Calculations on the reaction Al(CF3COO)3* + 3 H* (on O) → Al vacancy holding 3 H + Al(CF3COO)3(g) at a top Al atom (originally bonded to 3 O) on clean a-Al₂O₃ (1.11 nm² supercell) with HSE06-D3(BJ)//r2SCAN+rVV10 (remark: not checked against measurements; crowded by its periodic images; one patch of a glass that a learned potential made) yield an E_des(etch product) of 4.91 eV.